Au2BrF in I4_1md, tetragonal; PBE+D3(BJ) (remark: doubtful); static dielectric constant 7.6
β-Ge3N4 in P6_3/m, hexagonal, -1.5% biaxial strain in the (0001) plane; DFT (PBEsol); static dielectric constant 10.3; vs lab value: Ge3N4 (phase not stated): static permittivity 6.5 (film)